- Ba$_{2}$O$_{4}$Ta [No. 139]: r2SCAN ΔH$_{f}$ -3.05 eV atom⁻¹
- Ba3Pt4Bi4 [Imm2]: r2SCAN+rVV10 ΔH$_{f}$ -0.75 eV atom⁻¹